Crystal; Symmetry; Method; Calculated band gap [eV]; experiment
Cs₂HBr; P4/mmm, No. 123; DFT-HSE06; 4.1; -
francium copper fluoride FrCuF₃; Pbcn, No. 60; DFT-r2SCAN; 1.6; -
aurivilliusite (Hg₂OI); -; DFT-HSE06; 1.6; -
lanthanum palladium zinc germanide LaPdZn₄Ge₂; P4/mmm, No. 123; DFT-r2SCAN; 0.0; -
Mg2AlTaN4; P2/c; DFT-HSE06; 2.6; -
Li2SiF6; P21212; DD-r2SCANH; 15.4; -
rubidium bismuth hafnium oxide RbBiHf₂O₆; Pmm2, No. 25; HSEsol; 4.9; -
CuSiNS; Pca2₁, No. 29; DFT-PBE; 1.8; -
potassium tetrafluoroberyllate; Fd3̄m, No. 227; DFT-HSE06; 8.2; -
MnWO4; P2/c; DFT-HSE06; 3.5; -
(PBrCl2)(PCl5); P1; r2SCAN+D4; 2.5; -
thortveitite-type manganese pyrophosphate; C2/m, No. 12; r2SCAN+rVV10; 3.5; -
K2Fe4O7; P-31m; DFT-PBE; 0.4; optical gap = 1.44 eV (hexagonal, powder, from absorption edge wavelength, diffuse reflectance)
lutetium cadmium titanium oxide Lu₂CdTiO₆; Cm, No. 8; DFT-HSE06; 4.3; -
barium copper fluoride BaCu₂F₈; I422, No. 97; DFT-HSE06; 4.1; -
Cs4CaCdSe4; Pban; DFT-HSE06; 3.1; -
sodium bismuth aluminum fluoride Na₂Bi₂Al₃F₁₇; C2/m, No. 12; r2SCAN+rVV10; 4.3; -
lithium lutetium oxide LiLu₃O₅; P3̄, No. 147; DFT-HSE06; 5.9; -
AgCs₂TeCl; P6̄m2, No. 187; DFT-HSE06; 1.7; -
strontium mercury oxide SrHgO₂; R3̄, No. 148; DFT-HSE06; 3.8; -
Bi₂BaO₄Cl; Cmmm, No. 65; r2SCAN+rVV10; 0.0; -
silver gallium chloride AgGaCl₅; C2/m, No. 12; r2SCAN+rVV10; 0.7; -
iron titanium sulfide Fe₂TiS₄; I4̄2m, No. 121; DFT-r2SCAN; 0.6; -
W₂RbOF₅; F222, No. 22; r2SCAN+rVV10; 1.1; -
cotunnite-type calcium hydride; Pnma, No. 62; DFT-HSE06; 4.1; -
cadmium beryllium sulfide CdBeS₂; F4̄3m, No. 216; DFT-r2SCAN; 2.2; -
magnesium dichromate; Pm, No. 6; DFT-PBE; 2.6; -
Gd-Pd-Pt-Hg compound Gd₂Pd₄PtHg; Cmmm, No. 65; DFT-r2SCAN; 0.0; -